Task: estimate the DD-r²SCAN result for the complex formed by the O self-interstitial and Al substituting for Ga in beta-gallium sesquioxide (C2/m, No. 12) (in its lowest form at each charge) (remark: not checked against measurements).
Answer: relaxation volume (charge 0) 4.9 Å³, slope of the formation energy with tensile biaxial strain in the (001) plane (charge 0) -96 meV/% and slope of the formation energy with tensile strain under uniaxial stress along [100] (charge 0) 17 meV/%

Task: estimate the r2SCAN result for a Hf interstitial in diamond cubic elemental silicon (Fd-3m, No. 227) (in its lowest form at each charge) (remark: the spin is unsure).
Answer: relaxation volume (charge 0) 11.1 Å³, slope of the formation energy with tensile biaxial strain in the (001) plane (charge 0) -85 meV/%, slope of the formation energy with tensile strain under uniaxial stress along [110] (charge 0, minimum over orientations) -41 meV/% and slope of the formation energy with tensile strain under uniaxial stress along [110] (charge 0, maximum over orientations) -39 meV/%